Al3BN2As2 (space group Cm) by DFT (PBEsol) → bulk modulus B 123 GPa
BaMg2AgSi (space group I4mm) by WC → DOS near E_F (about ±0.2 eV) 0.428 states/eV per atom